Simulation summary

Calculations on a Nd<sub>2</sub>O<sub>2</sub>Se(0001) (P-3m1)/Ta<sub>3</sub>N<sub>5</sub>(001) (Cmcm) heterostructure with r2SCAN+rVV10 with HSE06 band edges (remark: 4f levels left out) yield a valence offset (film less substrate) of 0.340 eV and a conduction offset (film less substrate) of 1.09 eV.

Calculations on a Rb<sub>2</sub>O(110) (Fm-3m)/Ca<sub>3</sub>SnO(110) (Pm-3m) heterostructure, lattice match 3 with r2SCAN+rVV10 with HSE06 band edges yield a valence offset (film less substrate) of -2.81 eV and a conduction offset (film less substrate) of -0.306 eV.

With r2SCAN+rVV10 with HSE06 band edges, we obtain for a RuP<sub>2</sub>(010) (Pnnm)/SiO<sub>2</sub>(101) (P4<sub>1</sub>2<sub>1</sub>2) heterostructure a valence offset (film less substrate) of 3.95 eV and a conduction offset (film less substrate) of -2.56 eV.

Calculations on a TiO<sub>2</sub>(110) (P4<sub>2</sub>/mnm)/Cs<sub>2</sub>P<sub>3</sub>(111) (Fmmm) heterostructure with r2SCAN+rVV10 with HSE06 band edges yield a valence offset (film less substrate) of -2.80 eV and a conduction offset (film less substrate) of -0.812 eV.

With r2SCAN+rVV10 with HSE06 band edges, we obtain for Pnma SrSnO3(001) on P21/c Pb2O3(100) a valence offset (film less substrate) of -1.78 eV and a conduction offset (film less substrate) of -0.193 eV.

With r2SCAN+rVV10 with HSE06 band edges, we obtain for a Ca<sub>2</sub>Pt<sub>3</sub>O<sub>8</sub>(0001) (R-3m)/WS<sub>2</sub>(0001) (P6<sub>3</sub>/mmc) heterostructure a valence offset (film less substrate) of -0.222 eV and a conduction offset (film less substrate) of 1.24 eV.

With r2SCAN+rVV10 with HSE06 band edges, we obtain for a CdO(100) (Fm-3m)/SrTiO<sub>3</sub>(110) (Pm-3m) heterostructure, lattice match 2 a valence offset (film less substrate) of 0.338 eV and a conduction offset (film less substrate) of -2.12 eV.

Calculations on R-3m Ba3Nb2O8(0001) on R-3m Ba3As2O8(0001) with r2SCAN+rVV10 with HSE06 band edges yield a valence offset (film less substrate) of 0.171 eV and a conduction offset (film less substrate) of 0.0914 eV.

Calculations on a K<sub>2</sub>O(111) (Fm-3m)/MoTe<sub>2</sub>(0001) (P6<sub>3</sub>/mmc) heterostructure with r2SCAN+rVV10 with HSE06 band edges yield a valence offset (film less substrate) of 0.195 eV and a conduction offset (film less substrate) of 2.20 eV.

Calculations on a TiS<sub>2</sub>(0001) (P-3m1)/InSe(0001) (P-6m2) heterostructure with r2SCAN+rVV10 with HSE06 band edges yield a valence offset (film less substrate) of -0.275 eV and a conduction offset (film less substrate) of -0.762 eV.

With r2SCAN+rVV10 with HSE06 band edges, we obtain for a RbO(001) (Immm)/TiO<sub>2</sub>(110) (P4<sub>2</sub>/mnm) heterostructure, lattice match 3 a valence offset (film less substrate) of 2.02 eV and a conduction offset (film less substrate) of 2.14 eV.

With r2SCAN+rVV10 with HSE06 band edges, we obtain for a CaH<sub>2</sub>(001) (Pnma)/Ge(111) (Fd-3m) heterostructure a valence offset (film less substrate) of -1.58 eV and a conduction offset (film less substrate) of 1.88 eV.

Calculations on F-43m ZnTe(110) on R-3m CuAlO2(01-12) with r2SCAN+rVV10 with HSE06 band edges yield a valence offset (film less substrate) of 0.986 eV and a conduction offset (film less substrate) of -0.477 eV.

With r2SCAN+rVV10 with HSE06 band edges, we obtain for F-43m BP(111)B on P63/mmc MoS2(0001) a valence offset (film less substrate) of 0.594 eV and a conduction offset (film less substrate) of 1.10 eV.

With r2SCAN+rVV10 with HSE06 band edges, we obtain for a NaN<sub>3</sub>(01-12) (R-3m)/CaSnO<sub>3</sub>(010) (Pnma) heterostructure a valence offset (film less substrate) of 0.545 eV and a conduction offset (film less substrate) of 1.57 eV.

With r2SCAN+rVV10 with HSE06 band edges, we obtain for a Ca<sub>2</sub>ZnN<sub>2</sub>(001) (I4/mmm)/BN(100) (F-43m) heterostructure a valence offset (film less substrate) of -0.695 eV and a conduction offset (film less substrate) of -4.89 eV.

Calculations on a MgF<sub>2</sub>(110) (P4<sub>2</sub>/mnm)/GaN(110) (F-43m) heterostructure with r2SCAN+rVV10 with HSE06 band edges yield a valence offset (film less substrate) of -4.13 eV and a conduction offset (film less substrate) of 2.50 eV.

With r2SCAN+rVV10 with HSE06 band edges, we obtain for a Mg<sub>4</sub>Nb<sub>2</sub>O<sub>9</sub>(0001) (P-3c1)/Ga<sub>2</sub>O<sub>3</sub>(0001) (R-3c) heterostructure a valence offset (film less substrate) of -0.636 eV and a conduction offset (film less substrate) of -0.0248 eV.

Calculations on an AlGaN<sub>2</sub>(100) (Pmc2<sub>1</sub>) [wurtzite (11-20)]/InPO<sub>4</sub>(011) (Cmcm) heterostructure with r2SCAN+rVV10 with HSE06 band edges yield a valence offset (film less substrate) of 1.18 eV and a conduction offset (film less substrate) of 1.04 eV.

With r2SCAN+rVV10 with HSE06 band edges, we obtain for a CuAlO<sub>2</sub>(10-10) (P6<sub>3</sub>/mmc)/SrTiO<sub>3</sub>(100) (Pm-3m) heterostructure a valence offset (film less substrate) of 1.42 eV and a conduction offset (film less substrate) of 1.59 eV.

With r2SCAN+rVV10 with HSE06 band edges, we obtain for a RbAgO(100) (I4/mmm)/CuInS<sub>2</sub>(103) (I-42d) heterostructure a valence offset (film less substrate) of -0.343 eV and a conduction offset (film less substrate) of 1.35 eV.

With r2SCAN+rVV10 with HSE06 band edges, we obtain for R-3 CaSnO3(01-12) on Fm-3m CrN(100) a valence offset (film less substrate) of -2.94 eV and a conduction offset (film less substrate) of 0.245 eV.

With r2SCAN+rVV10 with HSE06 band edges, we obtain for a TiO<sub>2</sub>(101) (I4<sub>1</sub>/amd)/FeP<sub>2</sub>(001) (Pnnm) heterostructure, lattice match 2 a valence offset (film less substrate) of -2.50 eV and a conduction offset (film less substrate) of -0.524 eV.

Calculations on a GeSe(100) (Pnma)/La<sub>2</sub>SiO<sub>5</sub>(100) (P2<sub>1</sub>/c) heterostructure with r2SCAN+rVV10 with HSE06 band edges yield a valence offset (film less substrate) of 2.76 eV and a conduction offset (film less substrate) of -2.15 eV.

With r2SCAN+rVV10 with HSE06 band edges, we obtain for a SeO<sub>2</sub>(100) (P4<sub>2</sub>/mbc)/MoSe<sub>2</sub>(0001) (P6<sub>3</sub>/mmc) heterostructure a valence offset (film less substrate) of -3.81 eV and a conduction offset (film less substrate) of -0.195 eV.

Calculations on an InSe(0001) (R3m)/MoS<sub>2</sub>(0001) (R3m) heterostructure with r2SCAN+rVV10 with HSE06 band edges yield a valence offset (film less substrate) of 0.0202 eV and a conduction offset (film less substrate) of -0.267 eV.

Calculations on I-42d CuAlS2(110) on Fm-3m BaF2(110) with r2SCAN+rVV10 with HSE06 band edges yield a valence offset (film less substrate) of 4.67 eV and a conduction offset (film less substrate) of -1.03 eV.

Calculations on an AlP(111)B (F-43m)/TeO<sub>2</sub>(110) (P4<sub>1</sub>2<sub>1</sub>2) heterostructure, lattice match 2 with r2SCAN+rVV10 with HSE06 band edges yield a valence offset (film less substrate) of 1.58 eV and a conduction offset (film less substrate) of -0.281 eV.

With r2SCAN+rVV10 with HSE06 band edges, we obtain for F-43m BAs(111)B on R-3m NaYS2(0001) a valence offset (film less substrate) of 1.37 eV and a conduction offset (film less substrate) of -0.0526 eV.

With r2SCAN+rVV10 with HSE06 band edges, we obtain for a ScAlN<sub>2</sub>(100) (Pmc2<sub>1</sub>) [wurtzite (11-20)]/HfS<sub>3</sub>(001) (P2<sub>1</sub>/m) heterostructure a valence offset (film less substrate) of 1.33 eV and a conduction offset (film less substrate) of 3.60 eV.

With r2SCAN+rVV10 with HSE06 band edges, we obtain for Fm-3m NaCl(100) on Ibam SiS2(010) a valence offset (film less substrate) of -0.562 eV and a conduction offset (film less substrate) of 2.25 eV.

With r2SCAN+rVV10 with HSE06 band edges, we obtain for a TiP<sub>2</sub>S<sub>6</sub>(100) (Fdd2)/ZnGeN<sub>2</sub>(010) (Pna2<sub>1</sub>) heterostructure a valence offset (film less substrate) of -0.342 eV and a conduction offset (film less substrate) of -1.28 eV.